Within DFT (r2SCAN), Ru [Fm$\bar{3}$m] (under a constant hydrostatic tension of 2 GPa, in shear on (111) along [11-2], other stresses relaxed, stress and strain counted from the hydrostatic state) (remark: past the first instability in r2SCAN) is found to have a strain perpendicular to the slip plane at a shear strain of 10.5% of 0.5 %, a strain perpendicular to the slip plane at a shear strain of 14% of 0.8 %, a strain perpendicular to the slip plane at a shear strain of 17.5% of 1.3 %, a strain perpendicular to the slip plane at a shear strain of 21% of 1.7 % and a strain perpendicular to the slip plane at a shear strain of 24.5% of 2.3 %.
NiAl [Pm-3m] (in shear on (110) along [1-10], other stresses relaxed) was studied in DFT (r2SCAN), where its strain perpendicular to the slip plane at a shear strain of 1.4% equals 0.0 %, its strain perpendicular to the slip plane at a shear strain of 3.5% equals 0.1 %, its strain perpendicular to the slip plane at a shear strain of 7% equals 0.4 %, its strain perpendicular to the slip plane at a shear strain of 10.5% equals 0.8 %, its strain perpendicular to the slip plane at a shear strain of 14% equals 1.2 % and its strain perpendicular to the slip plane at a shear strain of 17.5% equals 1.6 %.
Within DFT (r2SCAN), CMo$_{2}$ [Pbcn] (ζ-Fe2N-type structure, axes a < c < b, in shear on (100) along [001], other stresses relaxed) is found to have a strain perpendicular to the slip plane at a shear strain of 1.4% of 0.0 %, a strain perpendicular to the slip plane at a shear strain of 3.5% of 0.1 %, a strain perpendicular to the slip plane at a shear strain of 7% of 0.6 %, a strain perpendicular to the slip plane at a shear strain of 10.5% of 1.3 %, a strain perpendicular to the slip plane at a shear strain of 14% of 2.4 % and a strain perpendicular to the slip plane at a shear strain of 15.8% of 3.1 %.
Within DFT (r2SCAN), an ordered alloy with Sb on 1 of 8 N sites in AlN [P6$_{3}$mc] (wurtzite structure, neutral Al8N7Sb cell of symmetry P3m1, in shear on (10-10) along [-12-10], other stresses relaxed) is found to have a strain perpendicular to the slip plane at a shear strain of 19.2% of 2.9 % and a strain perpendicular to the slip plane at a shear strain of 20.1% of 3.1 %.
CoSi2 [Fm-3m] (fluorite-type structure, in shear on (111) along [1-10], other stresses relaxed) was studied in DFT (r2SCAN) (remark: past the first instability in r2SCAN), where its strain perpendicular to the slip plane at a shear strain of 35% equals -5.2 %, its strain perpendicular to the slip plane at a shear strain of 36.8% equals -5.4 %, its strain perpendicular to the slip plane at a shear strain of 38.5% equals -5.7 % and its strain perpendicular to the slip plane at a shear strain of 42% equals -3.6 %.
Within r2SCAN+rVV10, Sb$_{2}$Te$_{3}$ [R$\bar{3}$m] (tetradymite structure, in shear on (0001) along [2-1-10], other stresses relaxed) is found to have a strain perpendicular to the slip plane at a shear strain of 5.7% of 1.2 %, a strain perpendicular to the slip plane at a shear strain of 6.1% of 1.4 % and a strain perpendicular to the slip plane at a shear strain of 7% of 2.0 %.
Co [P6$_{3}$/mmc] (in shear on (10-10) along [-12-10], other stresses relaxed) was studied in DFT-PBEsol, where its strain perpendicular to the slip plane at a shear strain of 1.4% equals 0.1 %, its strain perpendicular to the slip plane at a shear strain of 3.5% equals 0.2 %, its strain perpendicular to the slip plane at a shear strain of 7% equals 0.9 %, its strain perpendicular to the slip plane at a shear strain of 10.5% equals 1.8 %, its strain perpendicular to the slip plane at a shear strain of 12.2% equals 2.5 % and its strain perpendicular to the slip plane at a shear strain of 14% equals 3.3 %.
Within DFT (r2SCAN), Si3N4 [P31c] (α-Si3N4-type structure, in shear on (0001) along [11-20], other stresses relaxed) (remark: the indices depend on the axes' setting, which may be turned 180° about c from the usual one) is found to have a strain perpendicular to the slip plane at a shear strain of 21% of -0.9 %, a strain perpendicular to the slip plane at a shear strain of 24.5% of -1.2 %, a strain perpendicular to the slip plane at a shear strain of 28% of -1.2 %, a strain perpendicular to the slip plane at a shear strain of 31.5% of -1.2 %, a strain perpendicular to the slip plane at a shear strain of 35% of -0.5 % and a strain perpendicular to the slip plane at a shear strain of 36.8% of 0.5 %.